Simulation summary

formula & system & theory & remark & normal stress σn (ε = 14.25%) [GPa] \\
\hline
Ni substituting for Cu at the Σ5 (310)[001] symmetric tilt grain boundary in fcc Cu & one Ni atom per 0.20 nm² of boundary, pulled along its normal at 0 K with the lateral lattice held, 40-site bicrystal 3.6 Å across at its narrowest with boundaries 12 Å apart, strain counted from the clean bicrystal's length, tension positive & RPBE & the boundary hardly binds this guest, so it's unlikely to reach this coverage & 12.7 \\